Crystal & Symmetry & System & Method & Result \\
\hline
Ru2BC & P-6m2 & 1 + 1 superlattice & RPA@r²SCAN & E$_{form}$ 0.11 eV per atom \\
MoWSiGe$_3$ & Amm2 & 1/1 superlattice & r²SCAN-L & density of states N(E) averaged over approximately E$_F$ ± 0.4 eV 0.219 states/eV per atom \\
AuCuAgS2 & P4/mmm & 1 + 1 superlattice & PET-OMat-S (machine-learned potential) & E$_{form}$ 0.00 eV per atom \\
Sr$_2$Ag$_2$Bi$_2$Se$_3$S$_3$ & Pm & 1/1 superlattice & SevenNet-0+D3(BJ) (machine-learned potential) & volume per atom 25.2 Å^3/atom \\